crystal & functional & remark & result \\
\hline
V5Si3 on c-BN(110) & r2SCAN & - & interfacial energy 4.18 J/m2 \\
AlGaN2 (010) [wurtzite (10-10)] on a NiWO4 (010) substrate & r2SCAN+rVV10 & - & work of separation per unit area 1.93 J/m2; d_min (film–substrate) 1.98 Å; interfacial dipole energy 0.50 eV \\
P-31c Ti3O(0001) on P-3m1 La2O2S(0001) & r2SCAN+rVV10 & - & d_min (film–substrate) 1.95 Å; interfacial dipole energy 2.26 eV \\
MgTe0.625S0.375/InSb0.25As0.75 heterojunction, (110) orientation, at the in-plane lattice constant of InAs & HSE06 with spin–orbit coupling & this method failed a lab check: barrier for electrons & E_c(InSb0.25As0.75) - E_c(MgTe0.625S0.375) -1.342 eV \\
Ti2AlN (0001) on a monoclinic HfZrO4 (102) [ferroelectric hafnia (210)] substrate & r2SCAN+rVV10 & this method failed a lab check: work of separation & work of separation per unit area 2.25 J/m2 \\
BaSe (100)/rhombohedral MoS2 (0001) heterojunction & r2SCAN+rVV10 with HSE06 band edges & - & E_v(BaSe) - E_v(MoS2) 0.58 eV; E_c(BaSe) - E_c(MoS2) 1.84 eV \\
Fm-3m Pd(111) on C2/c Ta2O5(100) & r2SCAN+rVV10 & this method failed a lab check: work of separation & work of separation per unit area 1.24 J/m2 \\
AlP (110)/Gd2O3 (110) heterojunction & r2SCAN+rVV10 with HSE06 band edges & 4f levels left out & E_v(AlP) - E_v(Gd2O3) 2.76 eV; E_c(AlP) - E_c(Gd2O3) -0.37 eV \\
Fm-3m Ca(100) on Fm-3m CaSe(100) & r2SCAN+rVV10 with HSE06 band edges & this method failed a lab check: a barrier's change between two metals on one substrate & electron injection barrier 0.20 eV; hole injection barrier 2.65 eV \\
Au(001) on SiO2(101) (α-cristobalite structure) & r2SCAN+rVV10 & - & interfacial spacing d 2.54 Å \\
PbTiO3/KNb0.5Ta0.5O3 heterojunction, (001) orientation, at the in-plane lattice constant of KNb0.5Ta0.5O3 & a dielectric-dependent hybrid with spin–orbit coupling & - & E_v(PbTiO3) - E_v(KNb0.5Ta0.5O3) 1.127 eV; theoretical band gap E_g of PbTiO3 2.364 eV; theoretical band gap E_g of KNb0.5Ta0.5O3 3.288 eV \\
HfS3 (001) on an AlAs (110) substrate & r2SCAN+rVV10 & - & work of separation per unit area 0.25 J/m2; d_min (film–substrate) 3.38 Å; interfacial dipole energy -0.06 eV \\
Zn0.9375Cd0.0625Se0.8125Te0.1875/Hg0.0625Zn0.9375S0.5Se0.5 heterojunction, (001) orientation, at the in-plane lattice constant of ZnSe & HSE06 with spin–orbit coupling & - & E_c(Hg0.0625Zn0.9375S0.5Se0.5) - E_c(Zn0.9375Cd0.0625Se0.8125Te0.1875) -0.059 eV; E_v(Zn0.9375Cd0.0625Se0.8125Te0.1875) - E_v(Hg0.0625Zn0.9375S0.5Se0.5) 0.514 eV; theoretical band gap E_g of Zn0.9375Cd0.0625Se0.8125Te0.1875 1.925 eV; theoretical band gap E_g of Hg0.0625Zn0.9375S0.5Se0.5 2.380 eV \\
Al(001) on BaF2(111) (fluorite structure) & r2SCAN+rVV10 with HSE06 band edges & - & electron injection barrier 2.52 eV \\
MoS2 on In2Se3-tet & r2SCAN+rVV10 with HSE06 band edges & this method failed a lab check: barrier for holes & E_v(In2Se3-tet) - E_v(MoS2) 0.747 eV \\
amorphous DyLaO3 gate dielectric on single-layer MoS2 & dielectric-dependent PBE0 & a learned potential made the glass; this method failed its lab check; 4f levels left out & theoretical gate dielectric bandgap 5.279 eV \\
I-42d CuAlTe2(110) on F-43m InAs(110), fit 3 & r2SCAN+rVV10 with HSE06 band edges & this method missed its lab check & E_v(CuAlTe2) - E_v(InAs) -0.11 eV; E_c(CuAlTe2) - E_c(InAs) 1.71 eV \\
Lu2O3 (110)/MgTiO3 (10-14) heterojunction & r2SCAN+rVV10 with HSE06 band edges & - & E_v(Lu2O3) - E_v(MgTiO3) 0.83 eV; E_c(Lu2O3) - E_c(MgTiO3) 1.28 eV \\
Mo2C (010) on a NdZn (110) substrate & r2SCAN+rVV10 & - & work of separation per unit area 3.56 J/m2; d_min (film–substrate) 2.42 Å; ΔΦ (Mo2C relative to NdZn) 0.97 eV \\
Ti2AlN (0001) on a La4Ti3O12 (01-12) substrate & r2SCAN+rVV10 & this method failed a lab check: work of separation & work of separation per unit area 1.74 J/m2 \\
I-42m Cu2HgSiTe4(110) on Pn-3m Cu2O(110) & r2SCAN+rVV10 with HSE06 band edges & - & E_v(Cu2HgSiTe4) - E_v(Cu2O) 0.66 eV; E_c(Cu2HgSiTe4) - E_c(Cu2O) -0.60 eV \\
P63/mmc CuS(0001) on R-3m RbTbSe2(0001) & r2SCAN+rVV10 & - & d_min (film–substrate) 3.21 Å; interfacial dipole energy 3.40 eV \\
cubic La (111) on a Zr2N2S (0001) substrate & r2SCAN+rVV10 & - & d_min (film–substrate) 2.65 Å; interfacial dipole energy -0.64 eV \\
NiGe(010) contact on Ge(001) & r2SCAN & an idealized interface; this method failed its lab check & electron SBH 0.35 eV; p-type SBH 0.01 eV \\
interface between Zr2Si and F-terminated diamond (001) & r2SCAN with HSE06 band edges & this method failed its lab check & electron injection barrier 0.45 eV; hole injection barrier 4.85 eV \\
KInTe2 (110)/Cs2PtCl6 (111) heterojunction & r2SCAN+rVV10 with HSE06 band edges & - & E_v(KInTe2) - E_v(Cs2PtCl6) 2.56 eV; E_c(KInTe2) - E_c(Cs2PtCl6) 1.02 eV \\
interface between Ti3AlC2 and AlGaSb2 (001) & r2SCAN & - & interfacial energy 0.89 J/m2 \\
WSe2 on SnS & r2SCAN+rVV10 & - & interlayer binding energy 18.94 meV/Å^2; vdW gap width 3.432 Å; interface dipole potential step 0.001 eV \\
P63/mmc Tc(10-10) on Fd-3m ZnGa2O4(100) & r2SCAN+rVV10 with HSE06 band edges & this method failed a lab check: a barrier's change between two metals on one substrate & electron injection barrier 1.05 eV; hole injection barrier 3.37 eV \\
Hf5Al3N (10-10) on a V3Si (110) substrate & r2SCAN+rVV10 & - & work of separation per unit area 4.12 J/m2; d_min (film–substrate) 2.49 Å; ΔΦ (Hf5Al3N relative to V3Si) 0.83 eV \\
Mo (111) on a CaMg2Sb2 (0001) substrate & r2SCAN+rVV10 & this method failed a lab check: work of separation & work of separation per unit area 2.77 J/m2 \\
Pb (001)/baddeleyite-structured HfO2 (−111) & r2SCAN+rVV10 & this method failed a lab check: a work of adhesion's change between two substrates & interface separation energy 0.45 J/m2; work of adhesion W_ad (at most 2γ_metal) 0.45 J/m2; contact angle θ 92 degrees \\